| formula | symmetry | method | result |
|---|---|---|---|
| K₃Ca₂UTe₆ | C2/m | r²SCAN+rVV10 | mh* (2° from a) 1.8 m_0; m*h,b 6.9 m_0; mh* (2° from c*) 12 m_0 |
| Bi₆MgO₈(SO₄)₂ | C2 | DFT-r2SCAN | shear modulus of elasticity 27.7 GPa; elastic modulus 69.9 GPa; Poisson's ratio ν 0.26; mass per unit volume 7.28 g/cm³; B 48.0 GPa; Ranganathan–Ostoja-Starzewski anisotropy index 0.46 |
| half-Heusler LiInSi | - | DFT-r2SCAN | density of states effective mass for electrons 0.80 m_0; CB effective density of states at room temperature 1.8e+19 cm⁻³; energy difference between the first and second conduction bands 0.43 eV; hole effective mass mh* 0.17 m_0; density of states effective mass of holes 0.70 m_0; 300 K effective density of valence-band states NV 1.5e+19 cm⁻³ |
| Y6PtCu5 | Cmmm | DFT-r2SCAN | unscreened plasma energy of the conduction electrons 4.39 eV; minimum Drude plasma frequency over polarization directions 4.33 eV; lowest-energy plasmon 12.13 eV; negative of the ratio of the real to the imaginary part of the permittivity at 633 nm 0.55; percentage of solar radiation absorbed by an opaque slab 39 %; luminous transmittance of a 10 nm thick film 51 % |
| Sc4AuSnN | Cmcm | DFT-r2SCAN | ωp 1.61 eV; square root of the mean-square Fermi velocity 1.85 ×10⁵ m/s; product of electrical resistivity ρ and carrier mean free path λ 40.6 ×10⁻¹⁶ Ω m²; min. plasma freq. 1.49 eV; maximum plasma energy ħω_p 1.73 eV; resistivity–mean free path product along the best axis 38.3 ×10⁻¹⁶ Ω m² |
| YNiSn | Pnma | DFT-r2SCAN | CIELAB lightness L* 72; a* value 3; CIE b* 1; C* 3 |
| ZnInAlS₄ | I4̄ | DFT-r2SCAN | Zn-site Vzz -0.79 ×10²¹ V/m²; (Vxx − Vyy)/Vzz at the Zn site 0.00; absolute value of the nuclear quadrupole coupling constant of zinc 2.32 MHz; maximum zinc nuclear quadrupole resonance (NQR) frequency 0.697 MHz; In-site Vzz 3.33 ×10²¹ V/m²; (Vxx − Vyy)/Vzz at the In site 0.00 |
| KTlAg₂I₄ | I222 | r²SCAN+rVV10 | K-site Vzz 0.57 ×10²¹ V/m²; (Vxx − Vyy)/Vzz at the K site 0.65; absolute value of the nuclear quadrupole coupling constant of potassium 0.834 MHz; maximum potassium nuclear quadrupole resonance (NQR) frequency 0.445 MHz; Tl-site Vzz -2.84 ×10²¹ V/m²; (Vxx − Vyy)/Vzz at the Tl site 0.23 |